Simulation summary

Formula  Case  Functional  Remark  Minimum Sn–S distance for 5-fold coordinated Sn [Å]  max d(Sn-S) for CN(Sn) = 5 [Å]  Sn-Se distance for Sn with 5 neighbors [Å]  Ge-S distance for Ge with 5 neighbors [Å]  Minimum Ge–Se distance for 5-fold coordinated Ge [Å]  max d(Ge-Se) for CN(Ge) = 5 [Å]
SnS-type SnGeSSe monolayer in which Ge and Se sit on the upper side and Sn and S on the lower side  relaxed from a polar start  r²SCAN+rVV10  not checked against measurements  2.64  3.38  2.70  2.38  2.59  3.38